Relaxed structures from a DFT study of NbSi2 (P6222); C40 structure, in shear on (0001) along [01-10]

They can include metastable forms, forms that only their symmetry keeps from distorting, and reference structures, such as a clean host or a free molecule. Many lattices were held, and may come from another functional.

The crystal (NbSi2), relaxed in r2SCAN with its shear strain held at 1.4% and its other strains free:
{"group": "C2", "cell": {"a": 8.306, "b": 4.795, "c": 6.581, "beta": 90.8}, "sites": [["Nb", "2b", 0, 0.5014, 0.5], ["Nb", "4c", 0.2493, 0.7494, 0.8334], ["Si", "4c", 0.0785, 0.2368, 0.8332], ["Si", "4c", 0.0799, 0.7617, 0.1665], ["Si", "4c", 0.1584, 0.0014, 0.4997]]}

The crystal (NbSi2), relaxed in r2SCAN with its shear strain held at 3.5% and its other strains free:
{"group": "C2", "cell": {"a": 8.305, "b": 4.794, "c": 6.588, "beta": 92.0}, "sites": [["Nb", "2a", 0, 0.5035, 0], ["Nb", "4c", 0.2484, 0.7487, 0.3334], ["Si", "4c", 0.0773, 0.2356, 0.3329], ["Si", "4c", 0.0811, 0.7603, 0.6664], ["Si", "4c", 0.1585, 0.0036, 0.9993]]}

The crystal (NbSi2), relaxed in r2SCAN with its shear strain held at 7% and its other strains free:
{"group": "C2", "cell": {"a": 8.301, "b": 4.79, "c": 6.61, "beta": 94.0}, "sites": [["Nb", "2a", 0, 0.507, 0], ["Nb", "4c", 0.2468, 0.7474, 0.3336], ["Si", "4c", 0.0755, 0.234, 0.3323], ["Si", "4c", 0.0831, 0.7578, 0.6664], ["Si", "4c", 0.159, 0.0073, 0.9986]]}

The crystal (NbSi2), relaxed in r2SCAN with its shear strain held at 10.5% and its other strains free:
{"group": "C2", "cell": {"a": 8.294, "b": 4.786, "c": 6.65, "beta": 95.96}, "sites": [["Nb", "2a", 0, 0.5099, 0], ["Nb", "4c", 0.2451, 0.7462, 0.334], ["Si", "4c", 0.0739, 0.2329, 0.3315], ["Si", "4c", 0.085, 0.7555, 0.6665], ["Si", "4c", 0.1599, 0.0105, 0.998]]}

The crystal (NbSi2), relaxed in r2SCAN with its shear strain held at 14% and its other strains free:
{"group": "C2", "cell": {"a": 8.289, "b": 4.778, "c": 6.706, "beta": 97.9}, "sites": [["Nb", "2b", 0, 0.5126, 0.5], ["Nb", "4c", 0.2436, 0.7453, 0.8347], ["Si", "4c", 0.0725, 0.2321, 0.8305], ["Si", "4c", 0.0868, 0.753, 0.1668], ["Si", "4c", 0.1612, 0.0132, 0.4971]]}

The crystal (NbSi2), relaxed in r2SCAN with its shear strain held at 17.5% and its other strains free:
{"group": "C2", "cell": {"a": 8.286, "b": 4.765, "c": 6.781, "beta": 99.78}, "sites": [["Nb", "2b", 0, 0.515, 0.5], ["Nb", "4c", 0.2421, 0.7445, 0.8357], ["Si", "4c", 0.0713, 0.2318, 0.8291], ["Si", "4c", 0.0885, 0.7504, 0.1674], ["Si", "4c", 0.163, 0.0157, 0.4962]]}

The crystal (NbSi2), relaxed in r2SCAN with its shear strain held at 24.5% and its other strains free:
{"group": "C2", "cell": {"a": 8.478, "b": 4.695, "c": 6.89, "beta": 103.53}, "sites": [["Nb", "2b", 0, 0.5161, 0.5], ["Nb", "4c", 0.228, 0.7428, 0.847], ["Si", "4c", 0.0528, 0.2301, 0.8359], ["Si", "4c", 0.0957, 0.7443, 0.1716], ["Si", "4c", 0.1743, 0.0247, 0.49]]}

The crystal (NbSi2), relaxed in r2SCAN with its shear strain held at 22.75% and its other strains free:
{"group": "C2", "cell": {"a": 8.431, "b": 4.704, "c": 6.872, "beta": 102.58}, "sites": [["Nb", "2a", 0, 0.5165, 0], ["Nb", "4c", 0.2315, 0.7431, 0.3453], ["Si", "4c", 0.0572, 0.2302, 0.3338], ["Si", "4c", 0.0933, 0.746, 0.6711], ["Si", "4c", 0.1716, 0.0224, 0.9922]]}

The crystal (NbSi2), relaxed in r2SCAN with its shear strain held at 21.88% and its other strains free:
{"group": "C2", "cell": {"a": 8.369, "b": 4.723, "c": 6.864, "beta": 102.11}, "sites": [["Nb", "2b", 0, 0.5172, 0.5], ["Nb", "4c", 0.2347, 0.7434, 0.8425], ["Si", "4c", 0.0617, 0.2306, 0.8316], ["Si", "4c", 0.0921, 0.7468, 0.1698], ["Si", "4c", 0.1687, 0.0205, 0.4938]]}

The crystal (NbSi2), relaxed in r2SCAN with its shear strain held at 21.44% and its other strains free:
{"group": "C2", "cell": {"a": 8.295, "b": 4.747, "c": 6.877, "beta": 101.84}, "sites": [["Nb", "2b", 0, 0.5176, 0.5], ["Nb", "4c", 0.2396, 0.7439, 0.8382], ["Si", "4c", 0.069, 0.2309, 0.8273], ["Si", "4c", 0.0904, 0.7477, 0.1684], ["Si", "4c", 0.1655, 0.0187, 0.495]]}

The crystal (NbSi2), relaxed in r2SCAN with its shear strain held at 21% and its other strains free:
{"group": "C2", "cell": {"a": 8.316, "b": 4.742, "c": 6.857, "beta": 101.63}, "sites": [["Nb", "2b", 0, 0.5167, 0.5], ["Nb", "4c", 0.2383, 0.7439, 0.8389], ["Si", "4c", 0.0666, 0.2312, 0.8297], ["Si", "4c", 0.0908, 0.7479, 0.1687], ["Si", "4c", 0.166, 0.0187, 0.4946]]}

The crystal (NbSi2), relaxed in r2SCAN with its shear strain held at 19.67% and its other strains free:
{"group": "C2", "cell": {"a": 8.293, "b": 4.756, "c": 6.829, "beta": 100.93}, "sites": [["Nb", "2b", 0, 0.5165, 0.5], ["Nb", "4c", 0.2408, 0.744, 0.8373], ["Si", "4c", 0.0699, 0.2309, 0.8281], ["Si", "4c", 0.0897, 0.749, 0.1679], ["Si", "4c", 0.1638, 0.0179, 0.4962]]}

The crystal (NbSi2), relaxed in r2SCAN with its shear strain held at 20.38% and its other strains free:
{"group": "C2", "cell": {"a": 8.306, "b": 4.748, "c": 6.844, "beta": 101.3}, "sites": [["Nb", "2b", 0, 0.5166, 0.5], ["Nb", "4c", 0.2393, 0.7439, 0.8381], ["Si", "4c", 0.068, 0.2312, 0.829], ["Si", "4c", 0.0903, 0.7484, 0.1683], ["Si", "4c", 0.1652, 0.0182, 0.4952]]}

The crystal (NbSi2), relaxed in PBEsol with its shear strain held at 1.4% and its other strains free:
{"group": "C2", "cell": {"a": 8.262, "b": 4.77, "c": 6.577, "beta": 90.8}, "sites": [["Nb", "2b", 0, 0.5015, 0.5], ["Nb", "4c", 0.2493, 0.7494, 0.8333], ["Si", "4c", 0.079, 0.2385, 0.8332], ["Si", "4c", 0.0806, 0.7597, 0.1665], ["Si", "4c", 0.1596, 0.0016, 0.4997]]}

The crystal (NbSi2), relaxed in PBEsol with its shear strain held at 3.5% and its other strains free:
{"group": "C2", "cell": {"a": 8.261, "b": 4.769, "c": 6.584, "beta": 92.0}, "sites": [["Nb", "2b", 0, 0.5037, 0.5], ["Nb", "4c", 0.2483, 0.7486, 0.8334], ["Si", "4c", 0.0777, 0.2373, 0.8329], ["Si", "4c", 0.0819, 0.7583, 0.1664], ["Si", "4c", 0.1597, 0.004, 0.4994]]}

The crystal (NbSi2), relaxed in PBEsol with its shear strain held at 7% and its other strains free:
{"group": "C2", "cell": {"a": 8.259, "b": 4.766, "c": 6.606, "beta": 94.0}, "sites": [["Nb", "2b", 0, 0.5072, 0.5], ["Nb", "4c", 0.2466, 0.7472, 0.8336], ["Si", "4c", 0.0758, 0.2356, 0.8324], ["Si", "4c", 0.084, 0.7558, 0.1664], ["Si", "4c", 0.1602, 0.0078, 0.4987]]}

The crystal (NbSi2), relaxed in PBEsol with its shear strain held at 10.5% and its other strains free:
{"group": "C2", "cell": {"a": 8.256, "b": 4.76, "c": 6.643, "beta": 95.97}, "sites": [["Nb", "2b", 0, 0.5106, 0.5], ["Nb", "4c", 0.245, 0.7458, 0.8339], ["Si", "4c", 0.0741, 0.2343, 0.8317], ["Si", "4c", 0.086, 0.7532, 0.1665], ["Si", "4c", 0.1611, 0.0114, 0.4981]]}

The crystal (NbSi2), relaxed in PBEsol with its shear strain held at 14% and its other strains free:
{"group": "C2", "cell": {"a": 8.253, "b": 4.755, "c": 6.697, "beta": 97.9}, "sites": [["Nb", "2b", 0, 0.5133, 0.5], ["Nb", "4c", 0.2432, 0.7447, 0.8344], ["Si", "4c", 0.0723, 0.2333, 0.8308], ["Si", "4c", 0.088, 0.7506, 0.1668], ["Si", "4c", 0.1622, 0.0147, 0.4974]]}

The crystal (NbSi2), relaxed in PBEsol with its shear strain held at 17.5% and its other strains free:
{"group": "C2", "cell": {"a": 8.254, "b": 4.743, "c": 6.768, "beta": 99.79}, "sites": [["Nb", "2b", 0, 0.5157, 0.5], ["Nb", "4c", 0.2415, 0.7438, 0.8355], ["Si", "4c", 0.0707, 0.2328, 0.8297], ["Si", "4c", 0.0898, 0.7481, 0.1673], ["Si", "4c", 0.1638, 0.0174, 0.4966]]}

The crystal (NbSi2), relaxed in PBEsol with its shear strain held at 24.5% and its other strains free:
{"group": "C2", "cell": {"a": 8.421, "b": 4.684, "c": 6.871, "beta": 103.56}, "sites": [["Nb", "2b", 0, 0.5199, 0.5], ["Nb", "4c", 0.2281, 0.7408, 0.8458], ["Si", "4c", 0.0543, 0.2299, 0.8341], ["Si", "4c", 0.0974, 0.7417, 0.1711], ["Si", "4c", 0.1724, 0.0277, 0.4923]]}

The crystal (NbSi2), relaxed in PBEsol with its shear strain held at 22.75% and its other strains free:
{"group": "C2", "cell": {"a": 8.368, "b": 4.694, "c": 6.855, "beta": 102.6}, "sites": [["Nb", "2b", 0, 0.5193, 0.5], ["Nb", "4c", 0.2319, 0.7418, 0.8436], ["Si", "4c", 0.0589, 0.2306, 0.8327], ["Si", "4c", 0.0949, 0.7438, 0.1702], ["Si", "4c", 0.1699, 0.0242, 0.4938]]}

The crystal (NbSi2), relaxed in PBEsol with its shear strain held at 21.88% and its other strains free:
{"group": "C2", "cell": {"a": 8.323, "b": 4.708, "c": 6.847, "beta": 102.13}, "sites": [["Nb", "2b", 0, 0.5192, 0.5], ["Nb", "4c", 0.2348, 0.7422, 0.8411], ["Si", "4c", 0.0625, 0.2312, 0.8312], ["Si", "4c", 0.0936, 0.7447, 0.1691], ["Si", "4c", 0.1679, 0.0224, 0.4948]]}

The crystal (NbSi2), relaxed in PBEsol with its shear strain held at 19.91% and its other strains free:
{"group": "C2", "cell": {"a": 8.268, "b": 4.731, "c": 6.817, "beta": 101.07}, "sites": [["Nb", "2b", 0, 0.5182, 0.5], ["Nb", "4c", 0.2395, 0.7429, 0.8375], ["Si", "4c", 0.0685, 0.2317, 0.8289], ["Si", "4c", 0.0913, 0.7465, 0.1678], ["Si", "4c", 0.165, 0.0198, 0.4961]]}

The crystal (NbSi2), relaxed in PBEsol with its shear strain held at 21% and its other strains free:
{"group": "C2", "cell": {"a": 8.289, "b": 4.72, "c": 6.837, "beta": 101.65}, "sites": [["Nb", "2b", 0, 0.5182, 0.5], ["Nb", "4c", 0.2374, 0.7427, 0.8388], ["Si", "4c", 0.0657, 0.232, 0.8303], ["Si", "4c", 0.0923, 0.7455, 0.1685], ["Si", "4c", 0.1666, 0.0207, 0.4953]]}

The crystal (NbSi2), relaxed in PBEsol with its shear strain held at 20.48% and its other strains free:
{"group": "C2", "cell": {"a": 8.28, "b": 4.725, "c": 6.829, "beta": 101.37}, "sites": [["Nb", "2a", 0, 0.5177, 0], ["Nb", "4c", 0.2383, 0.7429, 0.3379], ["Si", "4c", 0.0669, 0.2323, 0.3301], ["Si", "4c", 0.0918, 0.746, 0.6682], ["Si", "4c", 0.166, 0.02, 0.9954]]}

The crystal (NbSi2), relaxed in RPBE with its shear strain held at 1.4% and its other strains free:
{"group": "C2", "cell": {"a": 8.369, "b": 4.832, "c": 6.64, "beta": 90.8}, "sites": [["Nb", "2b", 0, 0.5014, 0.5], ["Nb", "4c", 0.2493, 0.7495, 0.8333], ["Si", "4c", 0.0787, 0.2377, 0.8332], ["Si", "4c", 0.0803, 0.7606, 0.1665], ["Si", "4c", 0.159, 0.0015, 0.4997]]}

The crystal (NbSi2), relaxed in RPBE with its shear strain held at 3.5% and its other strains free:
{"group": "C2", "cell": {"a": 8.369, "b": 4.831, "c": 6.647, "beta": 92.0}, "sites": [["Nb", "2a", 0, 0.5035, 0], ["Nb", "4c", 0.2484, 0.7486, 0.3334], ["Si", "4c", 0.0776, 0.2366, 0.3329], ["Si", "4c", 0.0815, 0.7593, 0.6664], ["Si", "4c", 0.1591, 0.0037, 0.9993]]}

The crystal (NbSi2), relaxed in RPBE with its shear strain held at 7% and its other strains free:
{"group": "C2", "cell": {"a": 8.366, "b": 4.827, "c": 6.671, "beta": 93.99}, "sites": [["Nb", "2b", 0, 0.507, 0.5], ["Nb", "4c", 0.2467, 0.7472, 0.8336], ["Si", "4c", 0.0758, 0.235, 0.8324], ["Si", "4c", 0.0834, 0.7569, 0.1664], ["Si", "4c", 0.1596, 0.0074, 0.4987]]}

The crystal (NbSi2), relaxed in RPBE with its shear strain held at 10.5% and its other strains free:
{"group": "C2", "cell": {"a": 8.363, "b": 4.822, "c": 6.71, "beta": 95.96}, "sites": [["Nb", "2b", 0, 0.51, 0.5], ["Nb", "4c", 0.2451, 0.746, 0.834], ["Si", "4c", 0.0741, 0.2338, 0.8317], ["Si", "4c", 0.0854, 0.7544, 0.1665], ["Si", "4c", 0.1605, 0.0107, 0.4981]]}

The crystal (NbSi2), relaxed in RPBE with its shear strain held at 14% and its other strains free:
{"group": "C2", "cell": {"a": 8.361, "b": 4.815, "c": 6.765, "beta": 97.9}, "sites": [["Nb", "2b", 0, 0.5129, 0.5], ["Nb", "4c", 0.2436, 0.7449, 0.8345], ["Si", "4c", 0.0727, 0.2331, 0.8308], ["Si", "4c", 0.0872, 0.7519, 0.1668], ["Si", "4c", 0.1618, 0.0137, 0.4974]]}

The crystal (NbSi2), relaxed in RPBE with its shear strain held at 17.5% and its other strains free:
{"group": "C2", "cell": {"a": 8.359, "b": 4.804, "c": 6.839, "beta": 99.78}, "sites": [["Nb", "2b", 0, 0.5149, 0.5], ["Nb", "4c", 0.2419, 0.7442, 0.8355], ["Si", "4c", 0.0713, 0.2328, 0.8296], ["Si", "4c", 0.0889, 0.7494, 0.1673], ["Si", "4c", 0.1635, 0.0162, 0.4965]]}

The crystal (NbSi2), relaxed in RPBE with its shear strain held at 21% and its other strains free:
{"group": "C2", "cell": {"a": 8.41, "b": 4.776, "c": 6.91, "beta": 101.64}, "sites": [["Nb", "2b", 0, 0.5172, 0.5], ["Nb", "4c", 0.2369, 0.7433, 0.8399], ["Si", "4c", 0.0651, 0.2315, 0.8306], ["Si", "4c", 0.0915, 0.7471, 0.1688], ["Si", "4c", 0.1667, 0.0195, 0.4949]]}

The crystal (NbSi2), relaxed in RPBE with its shear strain held at 19.25% and its other strains free:
{"group": "C2", "cell": {"a": 8.369, "b": 4.794, "c": 6.88, "beta": 100.71}, "sites": [["Nb", "2b", 0, 0.516, 0.5], ["Nb", "4c", 0.2405, 0.7438, 0.8366], ["Si", "4c", 0.0697, 0.2324, 0.8294], ["Si", "4c", 0.0898, 0.7484, 0.1678], ["Si", "4c", 0.1647, 0.0174, 0.4958]]}

The crystal (NbSi2), relaxed in RPBE with its shear strain held at 24.5% and its other strains free:
{"group": "C2", "cell": {"a": 8.545, "b": 4.737, "c": 6.954, "beta": 103.53}, "sites": [["Nb", "2b", 0, 0.5171, 0.5], ["Nb", "4c", 0.2278, 0.7422, 0.8471], ["Si", "4c", 0.0533, 0.2306, 0.8355], ["Si", "4c", 0.0964, 0.7438, 0.1714], ["Si", "4c", 0.173, 0.0249, 0.4909]]}

The crystal (NbSi2), relaxed in RPBE with its shear strain held at 20.06% and its other strains free:
{"group": "C2", "cell": {"a": 8.385, "b": 4.786, "c": 6.895, "beta": 101.14}, "sites": [["Nb", "2b", 0, 0.5163, 0.5], ["Nb", "4c", 0.2391, 0.7438, 0.8379], ["Si", "4c", 0.0678, 0.2323, 0.8301], ["Si", "4c", 0.0905, 0.7477, 0.1682], ["Si", "4c", 0.1657, 0.018, 0.4952]]}
